DFT results

Q: What does DFT-LDA give for a 2D form of CuI-V (2-layer stack)?
A: The ionization energy is 4.82 eV.
As measured, CuI (F-43m) has an ionisation energy of 6 eV (photoemission threshold).

Task: estimate the revTPSS result for a (0001) slab of akimotoite (MgSiO3) (slab thickness = 4.6 Å).
Answer: calculated band gap 3.33 eV
In experiments on bulk MgSiO3 (enstatite, Pbca), the band gap is 8.8 eV (300 K, normal-incidence specular reflectance).

Q: What does DFT (PBEsol) give for Al substituting for Si in GeSi2O6 (C2) (12.5% Al)?
A: The lattice constant a is 8.704 Å, the lattice constant b is 4.980 Å, the lattice constant c is 5.520 Å, the mean distance from the doped site to its 4 nearest neighbours is 1.746 Å and the change in volume per atom is 2.008 %.

Task: estimate the SCAN result for a sheet of Ge2SSe (under -1.2% of biaxial strain in its plane).
Answer: electron affinity 3.36 eV

Task: estimate the HSE06@PBE result for a (11-20) slab of aluminum oxide Al2O3 (R-3) (slab thickness = 7.3 Å).
Answer: calculated smallest direct gap 5.265 eV
In experiments on bulk Al2O3 (sapphire, R-3c), the band gap is 8.86 eV (perpendicular orientation).

Task: estimate the SevenNet-l3i5 (machine-learned potential) result for ordered Cd0.5Zn0.5O (Pmn2_1).
Answer: volume 14.5 Å³/atom

Task: estimate the DFT (PBEsol) result for a neutral vacancy on the germanium sublattice (VGe) in rhombohedral GeSe (Ge-rich limit, 32-atom supercell).
Answer: defect formation energy 0.74 eV

Task: estimate the DFT (PBEsol) result for a (0 0 1) slab of molybdenum chromium silicide MoCrSi2 (P2_1) (slab thickness = 4.7 Å).
Answer: mean distance to the nearest neighbour 2.329 Å, distance between the film's outermost nuclei 2.987 Å and shortest distance between two atoms 2.230 Å

Q: What does DFT-LDA give for a 2D form of ZnGeBr6 (R3) (5-layer stack) (remark: doubtful)?
A: The ionization energy is 7.10 eV.

Task: estimate the DFT (PBE) result for a (1 0 0) slab of ordered W0.5Mo0.5 (Cmmm) (slab thickness = 9.5 Å).
Answer: work function 4.02 eV

Task: estimate the PBE+D3 result for the (010) surface of InGaAl2Sb4 (Cm) (8.8 Å film).
Answer: electron affinity 3.82 eV

Q: What does PBE+D3(BJ) give for substitutional iodine on the selenium site (ISe) in ordered InSe0.5S0.5 (R3m) (site fraction 1/7)?
A: The lattice constant a is 3.985 Å, the lattice constant c is 24.68 Å, the mean distance from the doped site to its 3 nearest neighbours is 2.965 Å and the change in volume per atom is 1.536 %.

Q: What does DFT (PBEsol) give for a (0 0 1) slab of TiSiO4 (P2_1) (slab thickness = 4.8 Å)?
A: The surface energy is 1.25 J/m2.

Q: What does DFT (PBEsol) give for a 2D form of SnBiSbTe4 (remark: doubtful)?
A: The ionization energy is 4.56 eV.

Q: What does r2SCAN meta-GGA give for Zn substituting for Ga in ScGaAl2N4 (Pm) (1 in 4)?
A: The lattice constant a is 5.188 Å, the lattice constant b is 3.234 Å, the lattice constant c is 5.547 Å, the mean distance from the doped site to its 4 nearest neighbours is 1.996 Å and the change in volume per atom is 0.262 %.

Task: estimate the DFT-LDA result for a 2D form of cadmium nickel chloride CdNiCl4 (C2/m) (layer number N = 1).
Answer: net moment 0.33 μB/atom

Q: What does PBE+D3(BJ) give for SiV2MoO10 (P-4) (remark: doubtful)?
A: The mean electron mass is 2.07 m_e.

Task: estimate the DFT (PBE) result for substitutional iridium on the iron site (IrFe) in pyrite FeS2 (Pa-3) (site fraction 1/8).
Answer: substitution energy 0.58 eV

Task: estimate the HSE06@PBE result for a 2D form of lead tin oxide PbSn3O4 (P4mm) (2-layer stack) (remark: doubtful).
Answer: ionization energy 4.28 eV

Q: What does DFT (PBE) give for a (1 0 0) slab of molybdenum cobalt silicide MoCoSi (Pnma) (slab thickness = 9.1 Å)?
A: The density of states within about 0.2 eV of the Fermi level is 1.041 states/eV per atom.

Q: What does MACE-MPA-0 (machine-learned potential) give for the Tc-Ni compound TcNi3 (Pm-3m)?
A: The energy of formation is 0.16 eV/atom.

Q: What does DFT (PBEsol) give for a (1 1 0) slab of gadolinium carbide GdC2 (I4/mmm) (slab thickness = 10.4 Å) (remark: not the ground state)?
A: The mean distance to the nearest neighbour is 1.688 Å, the distance between the film's outermost nuclei is 7.902 Å and the shortest distance between two atoms is 1.291 Å.

Q: What does DFT (PBE) give for a neutral Si vacancy (site 5 of 5) in Co4NiSi10 (P-1) (30-atom cell, from the pure elements)?
A: The defect formation energy is 2.18 eV.

Q: What does HSE06@PBE give for a 2D form of ordered W0.5Mo0.5Se0.5Te1.5 (P2_1/m) (layer number N = 1) (remark: doubtful)?
A: The electron affinity is 3.19 eV.

Task: estimate the r2SCAN meta-GGA result for substitutional silicon on the gallium site (SiGa) (next to 6 Gd and 3 Mg) in Mg-Gd-Ga compound MgGdGa (P-62m) (Si doping level: 11.1%).
Answer: net spin moment of the cell 64.25 μB and largest spin moment on one atom 7.108 μB

Q: What does r2SCAN meta-GGA give for a (11-20) slab of hcp Hf (P6_3/mmc) (slab thickness = 8.0 Å)?
A: The work function is 3.15 eV.
Experimentally, Hf (hcp, P63/mmc) has a work function of 3.9 eV (photoemission).

Q: What does HSE06@PBE give for a sheet of Mo4SSe7 (Cm) (1 layer) (remark: doubtful)?
A: The electron affinity is 3.43 eV.

Task: estimate the r2SCAN+rVV10 result for Pt2SSe3 (P3m1) (remark: doubtful: it includes the strain energy of another functional's geometry).
Answer: energy of formation -0.44 eV/atom

Q: What does DFT (PBEsol) give for a neutral W vacancy in WNi (P4/mmm) (32-atom cell)?
A: The density of states within about 0.4 eV of the Fermi level is 0.869 states/eV per atom.

Q: What does DFT-LDA give for a (11-20) slab of indium gallium aluminum nitride InGaAlN3 (P3m1) (slab thickness = 6.6 Å)?
A: The calculated band gap is 1.05 eV.

Task: estimate the DFT (PBE) result for a 2D form of 1T-PtSe2 (3-layer stack) (remark: doubtful).
Answer: density of states within about 0.2 eV of the Fermi level 0.156 states/eV per atom

Task: estimate the revPBE result for the (010) surface of Ta3Ti (Cmmm) (9.3 Å film).
Answer: density of states within about 0.2 eV of the Fermi level 1.769 states/eV per atom